Simulation summary

Calculations on LaSbO4 (C2/c) with r2SCAN yield a valence-band hole effective mass at an angle of 10° to a of 1.4 m_0, an effective mass of holes at 10° to the ab-plane normal of 4.4 m_0 and a hole effective mass along b of 17 m_0.